Simulation summary

Calculations on phosphorus at the carbon position neighboring fluorine in an interstitial position in 4H-SiC (P6$_{3}$mc, no. 186) (polytype 4H, defect charge 0, C position with 4-fold Si coordination at 1.88-1.90 Å) with DFT (r2SCAN) (remark: such values missed their lab check; the frozen core may make Si's shifts 10 to 20% too large) yield a defect-induced change in the 2p binding energy of one silicon atom 4.4 Å from the center of the defect (initial-state model, relative to the perfect crystal) of -0.24 eV and a defect-induced change in the 2p binding energy of one silicon atom 4.7 Å from the center of the defect (initial-state model, relative to the perfect crystal) of -0.20 eV.
With DFT (r2SCAN), we obtain for magnesium at the silicon position in low quartz (SiO$_{2}$) (net charge -2 e) (remark: such values missed their lab check; the frozen core may make Si's shifts 10 to 20% too large) an initial-state contribution to the Si 2p XPS binding-energy shift from the pristine crystal, averaged over 4 atoms 3.1 Å from the defect centre of -2.59 eV.
Calculations on oxygen in an interstitial position in diamond cubic Si (net charge 0 e) with DFT (r2SCAN) (remark: such values missed their lab check; one k-point can split like atoms by about 0.3 eV; the frozen core may make Si's shifts 10 to 20% too large) yield an initial-state contribution to the Si 2p XPS binding-energy shift from the pristine crystal, averaged over 2 atoms 1.6 Å from the defect centre of 0.25 eV, an initial-state contribution to the Si 2p XPS binding-energy shift from the pristine crystal, averaged over 2 atoms 3.0 Å from the defect centre of -0.20 eV, an initial-state contribution to the Si 2p XPS binding-energy shift from the pristine crystal, averaged over 2 atoms 3.1 Å from the defect centre of -0.20 eV, an initial-state contribution to the Si 2p XPS binding-energy shift from the pristine crystal, averaged over 2 atoms 3.2 Å from the defect centre of -0.17 eV, an initial-state contribution to the Si 2p XPS binding-energy shift from the pristine crystal, averaged over 6 atoms 3.9 Å from the defect centre of 0.06 eV and a defect-induced change in the 2p binding energy of one silicon atom 4.1 Å from the center of the defect (initial-state model, relative to the perfect crystal) of 0.06 eV.
With DFT (r2SCAN), we obtain for titanium at the silicon position neighboring hydrogen in an interstitial position in beta-Si$_{3}$N$_{4}$ (net charge +1 e) (remark: such values missed their lab check; the frozen core may make Si's shifts 10 to 20% too large) an initial-state ΔBE(Si 2p) w.r.t. perfect crystal (one atom at r = 2.5 Å from defect center, 3rd highest value of 3 site types at this r) of 0.54 eV, an initial-state Si 2p core-level shift (ΔBE) from pristine bulk for one atom in the shell 2.5 Å from the defect center, ranked 2nd of the shell's 3 site classes by decreasing value of 0.75 eV, a silicon 2p initial-state core-level shift (CLS) in binding energy with respect to the pristine crystal, for the one atom with the highest value among 3 inequivalent types 2.5 Å from the center of the defect of 0.83 eV, an initial-state contribution to the Si 2p XPS binding-energy shift from the pristine crystal, averaged over 2 atoms 3.3 Å from the defect centre of 0.64 eV, a defect-induced change in the 2p binding energy of one silicon atom 3.7 Å from the center of the defect (initial-state model, relative to the perfect crystal) of 0.38 eV and a defect-induced change in the 2p binding energy of one silicon atom 4.0 Å from the center of the defect (initial-state model, relative to the perfect crystal) of 0.39 eV.
Calculations on a native silicon interstitial in zinc-blende SiGe (F-43m, no. 216) (0 charge state in the ordered alloy) with DFT (r2SCAN) (remark: such values missed their lab check; one k-point can split like atoms by about 0.3 eV; the frozen core may make Si's shifts 10 to 20% too large) yield a defect-induced change in the 2p binding energy of one silicon atom 4.1 Å from the center of the defect (initial-state model, relative to the perfect crystal) of -0.09 eV and a defect-induced change in the 2p binding energy of one silicon atom 4.2 Å from the center of the defect (initial-state model, relative to the perfect crystal) of -0.07 eV.
With DFT (r2SCAN), we obtain for aluminum at the silicon position neighboring an oxygen-site vacancy in sinoite (Si$_{2}$N$_{2}$O) (net charge -1 e) (remark: such values missed their lab check; the frozen core may make Si's shifts 10 to 20% too large) a defect-induced change in the 2p binding energy of one silicon atom 3.6 Å from the center of the defect (initial-state model, relative to the perfect crystal) of -0.80 eV.